Calculated properties

DFT (PBEsol) predicts that a neutral Al vacancy (next to 6 Al, 2 Au and 2 Pd) in PdAu2Al6 [C2/m] (45-atom cell, from the pure elements) has a formation energy of 2.15 eV.
PET-MAD-S 1.6 (machine-learned potential) predicts that MgCd$_3$S$_2$Se$_2$ [Cm, No. 8] has a volume of 26.4 Å³/atom.